Simulation summary

the gas-phase reaction AlF3(py) → AlF3 + pyridine, py: pyridine; a collision-limit estimate on ωB97M-V//PBE0-D3(BJ) (remark: not checked against measurements); log₁₀ of the upper-bound high-pressure-limit rate coefficient in s⁻¹ at 200 °C -1.6; log₁₀ of the upper-bound high-pressure-limit rate coefficient in s⁻¹ at 300 °C 1.8
nitrided SiO2 on 4H-SiC(11-20), Si atom (bonded to 1 N at 1.75 Å and 3 C at 1.85 to 1.96 Å; 3.0 Å from the defect's centre; 2.2 Å into the 4H-SiC from the interface) at interstitial H (charge +1; 4.8 Å into the 4H-SiC from the interface) in a stack; HSE06 ΔSCF (remark: atoms' shifts narrowly missed their lab check; one small model of the interface; the frozen core made Si's shifts 12% too large in test molecules); Si 2p core-level shift (CLS) referenced to the average binding energy inside the 4H-SiC with the defect absent 1.55 eV
amorphous Ga-Zn oxide (Ga:Zn = 1:1), Ga atom (bonded to 4 O; 3.20 Å from the defect) at interstitial H (charge +1; as a hydroxyl; nearest metals Ga at 2.4 Å, Zn at 2.6 Å, Zn at 2.9 Å, Ga at 3.2 Å and Zn at 3.2 Å); r2SCAN (remark: not checked against measurements; a learned potential made the glass; includes a lasting rearrangement of the glass; without the cell's charged background, about 0.2 eV higher per unit of positive charge; with the core hole its sign may differ); initial-state Ga 1s core-level shift (CLS) from the mean Ga binding energy in the defect-free film -0.19 eV; initial-state Ga 1s core-level shift (CLS) from the same atom's binding energy in the pristine structure -0.02 eV
zirconium silicate (I41/amd), V_O–H_i pair, charge state -1; r2SCAN (remark: the vacancy's electrons may be shared out unevenly); Bader charge of one O atom 2.7 Å from the defect center -1.49 e; ⟨q_Bader⟩ over 2 O atoms at 2.8 Å from the defect centre -1.48 e; Bader charge of one O atom 3.0 Å from the defect center -1.49 e; Bader charge of one O atom 3.1 Å from the defect center -1.50 e; Bader charge of one Si atom 3.2 Å from the defect center 3.18 e; ⟨q_Bader⟩ over 3 O atoms at 3.3 Å from the defect centre -1.48 e
O vacancy with 2 N in place of 2 O beside it near the interface of amorphous SiO2 on amorphous InGaZnO4, d_int = 1.3 Å (in a-InGaZnO4, from interface #1); HSE06 (remark: one site in one model); M_tot (spin) for charge state +6 0.00 μ_B
W replacing Hf near the interface of amorphous HfO2 on a single WS2 layer, a-HfO2 side, 5.7 Å from interface 1, site with 6 O nearest neighbors; r²SCAN+rVV10 (remark: one site in one model; shallow levels aren't counted); stable charge state with the Fermi level at the VBM of monolayer WS2 2 e; net charge of the most stable defect state when the Fermi level is aligned with the CBM of the WS2 monolayer 1 e
I41/amd TiO2 (anatase) as a freestanding (101) slab 6 cation layers thick, unpassivated slab, 2×1 in-plane supercell, 1 Hf in place of Ti per 39 Å², dopants mid-slab; one-shot HSE06 on r²SCAN+rVV10 orbitals and geometries (remark: not checked against measurements); solution energy (taking up monoclinic HfO2 and giving off rutile TiO2) 0.462 eV per Hf
C2H2 adsorbed at the Si-terminated ZrSi2(021) surface, indexed with c < a < b; rev-vdW-DF2 (remark: this method missed its lab check on binding energies); Gibbs adsorption energy within the harmonic approximation at 200 °C and 10 Pa -1.25 eV; Gibbs adsorption energy within the harmonic approximation at 300 °C and 10 Pa -0.99 eV; Gibbs adsorption energy within the harmonic approximation at 400 °C and 10 Pa -0.73 eV
non-crystalline InGaZnO4 bearing 6.9 surface OH groups per nm², reaction O-SnCl3* + H2O → O-SnCl2(OH)* + HCl (co-reactant's ligand exchange; following O-H* + SnCl4 → O-SnCl3* + HCl; the grafted Sn is bonded to one O and one OH of the surface), computational cell spanning 1.16 nm^2; r²SCAN+rVV10 (remark: one patch of a glass that a learned potential made); vacuum-aligned highest occupied eigenvalue of the initial slab -7.39 eV; slab LUMO energy relative to vacuum before the reaction step -5.21 eV; vacuum-referenced highest occupied level of the reacted slab once any volatile product has desorbed -6.94 eV; post-reaction slab LUMO (vs. vacuum, any volatile product removed) -4.74 eV
amorphous Sc2O3, one Ne atom, at one cell's lowest site, centred 2.06 Å from the nearest atom of the undisturbed glass, closest contact Ne to O 2.33 Å, at rest; r²SCAN+rVV10 (remark: a learned potential made the glass); largest harmonic wavenumber of the guest species with the host immobilized 290 cm-1; 2nd highest harmonic vibrational wavenumber of the guest in the rigid glass 230 cm-1; 3rd highest guest harmonic frequency in the frozen-host approximation 170 cm-1
amorphous In-Ga-Zn oxide (In:Ga:Zn = 4:1:1), O atom (bonded to 1 In, 1 Ga and 2 Zn; 3.59 Å from the defect) at interstitial H (charge -1; as a hydroxyl; nearest metals Zn at 2.4 Å, In at 2.7 Å, In at 3.1 Å, Ga at 3.1 Å and Ga at 3.2 Å); r2SCAN (remark: not checked against measurements; a learned potential made the glass; it may ionize in a larger cell; metals trap two of the electrons, and in HSE06 such forms are almost never as stable as charge +1; includes a lasting rearrangement of the glass; without the cell's charged background, about 0.2 eV higher per unit of positive charge; with the core hole its sign may differ); initial-state O 1s core-level shift (CLS) from the mean O binding energy in the defect-free film 0.46 eV; initial-state O 1s core-level shift (CLS) from the same atom's binding energy in the pristine structure 0.19 eV
S on Te's site in free-standing monolayer GaTe; HSE06 (remark: such sites, shapes and spins missed their lab check); net magnetic moment from spin at q = +1 1 μ_B; d_min(S–Ga) in charge state +1 2.36 angstrom; atomic charge of S by Bader partitioning, total charge +1 -0.93 e; net magnetic moment from spin at q = 0 0.0 μ_B; d_min(S–Ga) in charge state 0 2.38 angstrom; atomic charge of S by Bader partitioning, total charge 0 -0.95 e